Simulation summary

| compound | symmetry | case | theory | result |
|---|---|---|---|---|
| CsF | P6$_3$/mmc, no. 194 | temperature: 300 | Boltzmann equation in PET-MAD, on a structure that the potential relaxed and DFT didn't | average phonon broadening relative to mode frequency at 300 K from the BTE with a machine-learning force field 13.77 % |
| NaAgTe | Pbca, no. 61 | temperature: 300 | Boltzmann equation in PET-MAD, on a structure that the potential relaxed and DFT didn't | average phonon broadening relative to mode frequency at 300 K from the BTE with a machine-learning force field 12.00 % |
| TlCu$_3$O$_2$ | P$\bar{3}$m1, no. 164 | temperature: 300 | Boltzmann equation in PET-MAD, on a structure that the potential relaxed and DFT didn't | average phonon broadening relative to mode frequency at 300 K from the BTE with a machine-learning force field 12.79 % |
| Cs$_2$ZnGeO$_4$ | Pca2$_1$, no. 29 | temperature: 300 | Boltzmann equation in PET-OMat, on a structure that the potential relaxed and DFT didn't | average phonon broadening relative to mode frequency at 300 K from the BTE with a machine-learning force field 13.82 % |
| Sb$_2$Se$_3$ | P$\bar{3}$m1, no. 164 | temperature: 300 | Boltzmann equation in PET-MAD, on a structure that the potential relaxed and DFT didn't | average phonon broadening relative to mode frequency at 300 K from the BTE with a machine-learning force field 12.12 % |
| Ba$_3$PdSc$_2$O$_7$ | P4/mmm, no. 123 | temperature: 300 | Boltzmann equation in PET-MAD, on a structure that the potential relaxed and DFT didn't | average phonon broadening relative to mode frequency at 300 K from the BTE with a machine-learning force field 12.22 % |
| K$_{10}$Mg$_4$Ge$_4$S$_{17}$ | F222, no. 22 | temperature: 300 | Boltzmann equation in PET-MAD, on a structure that the potential relaxed and DFT didn't | average phonon broadening relative to mode frequency at 300 K from the BTE with a machine-learning force field 10.36 % |
| TlCuO | I$\bar{4}$m2, no. 119 | temperature: 300 | Boltzmann equation in PET-MAD, on a structure that the potential relaxed and DFT didn't | average phonon broadening relative to mode frequency at 300 K from the BTE with a machine-learning force field 9.33 % |
| Ag$_3$Sn$_2$Ge$_3$As$_6$ | I$\bar{4}$3m, no. 217 | temperature: 300 | Boltzmann equation in PET-MAD, on a structure that the potential relaxed and DFT didn't | average phonon broadening relative to mode frequency at 300 K from the BTE with a machine-learning force field 9.02 % |
| Cs$_2$HgGeTe$_2$Se$_2$ | C2/c, no. 15 | temperature: 300 | Boltzmann equation in PET-MAD, on a structure that the potential relaxed and DFT didn't | average phonon broadening relative to mode frequency at 300 K from the BTE with a machine-learning force field 18.80 % |
| CsNiO2 | C2/m | temperature: 300 | Boltzmann equation in PET-OMat, on a structure that the potential relaxed and DFT didn't | average phonon broadening relative to mode frequency at 300 K from the BTE with a machine-learning force field 8.32 % |
| LiIrSe2 | R-3m | temperature: 300 | Boltzmann equation in PET-MAD, on a structure that the potential relaxed and DFT didn't | average phonon broadening relative to mode frequency at 300 K from the BTE with a machine-learning force field 17.41 % |
| Ag$_3$Sn$_2$Si$_3$P$_6$ | I$\bar{4}$3m, no. 217 | temperature: 300 | Boltzmann equation in PET-MAD, on a structure that the potential relaxed and DFT didn't | average phonon broadening relative to mode frequency at 300 K from the BTE with a machine-learning force field 3.66 %; τ$_{4ph}$⁻¹/τ$_{tot}$⁻¹ for heat-carrying phonons at T = 300 K (machine-learned potential, Boltzmann equation) 10.4 % |
| Ba$_2$SrDy$_2$Zn$_2$P$_2$O$_5$ | Cmc2$_1$, no. 36 | temperature: 300 | Boltzmann equation in PET-OMat, on a structure that the potential relaxed and DFT didn't | average phonon broadening relative to mode frequency at 300 K from the BTE with a machine-learning force field 9.90 % |
| bunsenite (NiO) | - | temperature: 300, grain: 20 | Boltzmann equation in PET-OMat, on a structure that the potential relaxed and DFT didn't | average phonon broadening relative to mode frequency at 300 K from the BTE with a machine-learning force field 2.22 %; fractional contribution of the wave-like channel to κ$_{ph}$ at T = 300 K from the BTE using a machine-learning potential (MLP) 0.57 %; τ$_{4ph}$⁻¹/τ$_{tot}$⁻¹ for heat-carrying phonons at T = 300 K (machine-learned potential, Boltzmann equation) 12.9 %; phonon mean free path at 50% cumulative lattice thermal conductivity at 300 K (BTE, machine-learning potential) 191.7 nm |
| Hf$_2$ZrO$_3$ | P$\bar{6}$2m, no. 189 | temperature: 300 | Boltzmann equation in PET-MAD, on a structure that the potential relaxed and DFT didn't | average phonon broadening relative to mode frequency at 300 K from the BTE with a machine-learning force field 0.34 %; fractional contribution of the wave-like channel to κ$_{ph}$ at T = 300 K from the BTE using a machine-learning potential (MLP) 0.31 %; τ$_{4ph}$⁻¹/τ$_{tot}$⁻¹ for heat-carrying phonons at T = 300 K (machine-learned potential, Boltzmann equation) 7.1 %; phonon mean free path at 50% cumulative lattice thermal conductivity at 300 K (BTE, machine-learning potential) 113.5 nm |
| ordered Ge$_3$Sb$_{1.5}$As$_{0.5}$ | R3m, no. 160 | temperature: 300 | Boltzmann equation in PET-MAD, on a structure that the potential relaxed and DFT didn't | average phonon broadening relative to mode frequency at 300 K from the BTE with a machine-learning force field 0.57 %; fractional contribution of the wave-like channel to κ$_{ph}$ at T = 300 K from the BTE using a machine-learning potential (MLP) 0.91 %; τ$_{4ph}$⁻¹/τ$_{tot}$⁻¹ for heat-carrying phonons at T = 300 K (machine-learned potential, Boltzmann equation) 9.2 %; phonon mean free path at 50% cumulative lattice thermal conductivity at 300 K (BTE, machine-learning potential) 79.8 nm |
| CsSrBiO$_3$ | P2$_1$3, no. 198 | temperature: 300 | Boltzmann equation in PET-MAD, on a structure that the potential relaxed and DFT didn't | average phonon broadening relative to mode frequency at 300 K from the BTE with a machine-learning force field 10.00 % |
| KTlCu2O2 | P-4m2 | temperature: 300 | Boltzmann equation in PET-MAD, on a structure that the potential relaxed and DFT didn't | average phonon broadening relative to mode frequency at 300 K from the BTE with a machine-learning force field 8.92 % |
| PbLaCuSe$_3$ | Pnma, no. 62 | temperature: 300 | Boltzmann equation in PET-MAD, on a structure that the potential relaxed and DFT didn't | average phonon broadening relative to mode frequency at 300 K from the BTE with a machine-learning force field 9.09 % |
| CsMnO$_2$ | Cmcm, no. 63 | temperature: 300 | Boltzmann equation in PET-OMat, on a structure that the potential relaxed and DFT didn't | average phonon broadening relative to mode frequency at 300 K from the BTE with a machine-learning force field 9.00 % |
| TlI$_3$ | Pnma, no. 62 | temperature: 300 | Boltzmann equation in PET-MAD, on a structure that the potential relaxed and DFT didn't | average phonon broadening relative to mode frequency at 300 K from the BTE with a machine-learning force field 21.79 % |
| MgCd$_2$V$_2$O$_8$ | P2$_1$/c, no. 14 | temperature: 300 | Boltzmann equation in PET-MAD, on a structure that the potential relaxed and DFT didn't | average phonon broadening relative to mode frequency at 300 K from the BTE with a machine-learning force field 10.80 % |
| LiCuCl4 | P21/c | temperature: 300 | Boltzmann equation in PET-MAD, on a structure that the potential relaxed and DFT didn't | average phonon broadening relative to mode frequency at 300 K from the BTE with a machine-learning force field 11.13 % |